First-principles data

| Formula | Space group | Case | Method | Result |
|---|---|---|---|---|
| tetragonal LaPt2Sn2 | I4/mmm | - | HSE | density of electronic states g(E) within roughly 0.2 eV on either side of the Fermi level 0.340 states/eV per atom |
| trigonal TaNbCN | P-3m1 | - | GAM | density of electronic states g(E) within roughly 0.2 eV on either side of the Fermi level 0.512 states/eV per atom |
| Ta2WMo3 | Amm2 | - | r²SCAN | density of electronic states g(E) within roughly 0.2 eV on either side of the Fermi level 0.480 states/eV per atom; direction-averaged ω_p 7.307 eV; bulk resistivity × MFP, directional mean 8.204 10⁻¹⁶ Ω m² |
| W3N2 | R-3c | - | HSE | density of electronic states g(E) within roughly 0.2 eV on either side of the Fermi level 0.344 states/eV per atom |
| tetragonal AuSn | I4/mmm | - | LAK | density of electronic states g(E) within roughly 0.2 eV on either side of the Fermi level 0.420 states/eV per atom |
| orthorhombic IrRu3 | Pmmm | - | WC | density of electronic states g(E) within roughly 0.2 eV on either side of the Fermi level 0.957 states/eV per atom; mean Fermi speed 5.709 10⁵ m/s |
| hexagonal Zn2InN | P63/mmc | - | WC | density of electronic states g(E) within roughly 0.2 eV on either side of the Fermi level 0.373 states/eV per atom |
| orthorhombic PbGe5 | Imm2 | - | LDA | density of electronic states g(E) within roughly 0.2 eV on either side of the Fermi level 0.046 states/eV per atom; VRH shear modulus G 42.40 GPa; aggregate Young's modulus Y (VRH) 103.5 GPa; Poisson's ratio (Hill) 0.221; isotropic aggregate V_P 4.251 km/s; shear sound speed (polycrystalline) 2.545 km/s |
| trigonal Cu3Zn2Sb | P-3m1 | - | OFR2 | density of electronic states g(E) within roughly 0.2 eV on either side of the Fermi level 0.318 states/eV per atom |
| rhombohedral SrCu4Sb2 | R-3m | - | r²SCAN | density of electronic states g(E) within roughly 0.2 eV on either side of the Fermi level 0.266 states/eV per atom |
| trigonal In3PSb2 | P3m1 | - | r²SCAN | density of electronic states g(E) within roughly 0.2 eV on either side of the Fermi level 0.035 states/eV per atom |
| rhombohedral RbReCl6 | R-3 | constrained to the CsReCl6 lattice | MS-B86bl | density of electronic states g(E) within roughly 0.2 eV on either side of the Fermi level 0.642 states/eV per atom; spin polarization near the Fermi level 100 %; largest single-site spin moment (m_max) 1.634 Bohr magnetons |